First-principles data

Crystal & Space group & System & Method & Remark & Result \\
\hline
tetragonal CsAgMnSe$_{2}$ & I-4m2, tetragonal & - & r²SCAN + spin-orbit coupling & - & magnetic anisotropy constant K 0.028 MJ/m³; E$_{MAE}$ 0.024 meV per magnetic atom \\
Fm-3m ZrC(100) on Pm-3m Sr3BiN(100) & - & - & r²SCAN+rVV10 with HSE06 band edges & this method failed a lab check: a barrier's change between two metals on one substrate & p-type Schottky barrier -0.04 eV \\
tetragonal Mn$_{2}$Co$_{2}$Ir$_{2}$AlSi & P-4m2, tetragonal & - & r²SCAN + spin-orbit coupling & - & orbital magnetic moment of aluminum with spins along [110] 0.005 μ_B \\
amorphous As$_{16}$Sb$_{16}$S$_{53}$Se$_{15}$ & - & - & r²SCAN with HSE06's shift & - & calculated Tauc gap 1.889 eV; optical constant n at 1550 nm 2.544 \\
LuAlO3 & Pnma & holes & HSE06 + spin-orbit coupling & - & Seebeck coefficient at 900 K and a carrier concentration of 1e+18 cm⁻³ 811 μV/K; Seebeck coefficient at 900 K and a carrier concentration of 1e+19 cm⁻³ 613 μV/K; Seebeck coefficient at 900 K and a carrier concentration of 1e+20 cm⁻³ 416 μV/K; Seebeck coefficient at 900 K and a carrier concentration of 1e+21 cm⁻³ 228 μV/K \\
hexagonal Ca$_{3}$AuAl$_{3}$Sn$_{2}$ & P-62m, hexagonal & - & r2SCAN & - & magnitude of e²qQ/h at the Au site 13.7 MHz; highest nuclear quadrupole resonance frequency of gold 6.87 MHz \\
orthorhombic AuZnAl & Fddd, orthorhombic & 197Au Mössbauer spectrum & r2SCAN & - & ΔE$_{Q}$(Au) 1.02 mm/s; electric field gradient V$_{zz}$ at Au 9.12 ×10²¹ V/m²; asymmetry parameter η of the Au EFG tensor 0.60 \\
orthorhombic BaPt$_{3}$Al$_{5}$ & Cmcm, orthorhombic & - & r2SCAN & - & asymmetry parameter η of the Ba EFG tensor 0.46 \\
triclinic AgTeO$_{4}$ & P-1, triclinic & - & r²SCAN shifted to the HSE06 gap & - & direct optical absorption coefficient α at λ = 589 nm 48 per μm; photovoltaic efficiency limit of a 0.5 μm film from direct optical transitions 19.9 % \\
Ba2PdPtIn4 & Amm2 & - & r2SCAN & - & electric field gradient V$_{zz}$ at Pt 20.4 ×10²¹ V/m²; asymmetry parameter η of the Pt EFG tensor 0.31 \\
Ti3Mn3Ge2Si & P-62m & - & r²SCAN + spin-orbit coupling & - & orbital magnetic moment of titanium with spins along c -0.013 μ_B; orbital magnetic moment of manganese with spins along c 0.010 μ_B; orbital magnetic moment of silicon with spins along c 0.000 μ_B; m$_{orb}$(Ti) for M ∥ a -0.013 μ_B; m$_{orb}$(Mn) for M ∥ a 0.010 μ_B; m$_{orb}$(Si) for M ∥ a -0.003 μ_B \\
orthorhombic Ta$_{3}$WIr$_{4}$ & Pmmm, orthorhombic & - & r2SCAN & - & electric field gradient V$_{zz}$ at W 6.45 ×10²¹ V/m²; asymmetry parameter η of the W EFG tensor 0.98 \\
monoclinic Ca$_{2}$MnIrO$_{6}$ & C2/m, monoclinic & - & r²SCAN+U & - & electric field gradient V$_{zz}$ at Mn 0.95 ×10²¹ V/m²; asymmetry parameter η of the Mn EFG tensor 0.27 \\
tetragonal VFe$_{5}$Al$_{4}$ & P4/mmm, tetragonal & - & r²SCAN + spin-orbit coupling & - & magnetic anisotropy constant K -0.076 MJ/m³; E$_{MAE}$ -0.020 meV per magnetic atom \\
SrEuSi2N4 & I-4 & - & r²SCAN + spin-orbit coupling & - & orbital magnetic moment of strontium with spins along c -0.002 μ_B; orbital magnetic moment of europium with spins along c -0.019 μ_B; m$_{orb}$(Sr) for M ∥ a -0.003 μ_B; m$_{orb}$(Eu) for M ∥ a -0.025 μ_B \\
trigonal BiGeTe$_{3}$ & P-31m, trigonal & interstitial H & HSE06 & - & (+/-) transition level above the valence band 0.37 eV; (+/-) transition level below the conduction band 0.38 eV \\
CuNi4Se8 & F-43m & - & r2SCAN & - & degree of spin polarisation at the Fermi energy 8 % \\
Rb2KHg3F12 & P-1 & - & r2SCAN & - & Rb 4p orbital occupancy per atom 6.0; centroid of the occupied Rb 4p PDOS (E$_{VBM}$ = 0) -7.85 eV; K 3p orbital occupancy per atom 6.0; centroid of the occupied K 3p PDOS (E$_{VBM}$ = 0) -10.68 eV; Hg 5d orbital occupancy per atom 9.5; centroid of the occupied Hg 5d PDOS (E$_{VBM}$ = 0) -5.48 eV \\
Ca2LaNbO6 & Pc & W on Nb's site, in the growth that favours it most & r²SCAN with HSE06 band edges & - & ΔE$_{f}$(q = +1) with the Fermi energy at the VBM -3.35 eV; ΔE$_{f}$(q = 0) with the Fermi energy at the VBM 0.73 eV; ΔE$_{f}$(q = -1) with the Fermi energy at the VBM 5.24 eV \\
monoclinic FePd$_{2}$Pt$_{8}$ & C2/m, monoclinic & - & r²SCAN + spin-orbit coupling & - & magnetic anisotropy constant K 1.19 MJ/m³; E$_{MAE}$ 1.2 meV per magnetic atom; anisotropy field B$_{a}$ 6.7 T; magnetic hardness parameter κ 2.76; theoretical limit of the magnetic energy product (BH)_max 39 kJ/m³ \\
Al$_{0.9}$Si$_{0.1}$O$_{1.55}$ gate dielectric on 4H-SiC & - & - & r2SCAN & a learned potential made the glass & gate dielectric density 2.859 g/cm^3; ε$_{inf}$ (insulator) 2.587 \\
boron subarsenide (B$_{6}$As) & - & interstitial H & HSE06 & - & (+/-) transition level above the valence band 2.72 eV; (+/-) transition level below the conduction band 0.68 eV \\
tetragonal Y$_{2}$FeAuC & P4/mmm, tetragonal & - & r²SCAN + spin-orbit coupling & - & magnetic anisotropy constant K -0.44 MJ/m³; E$_{MAE}$ -0.26 meV per magnetic atom \\
dolomite (calcium magnesium carbonate) & - & Co substituting for Mg & r²SCAN with HSE06 band edges & - & (2+/+) double donor level above the valence band 0.34 eV \\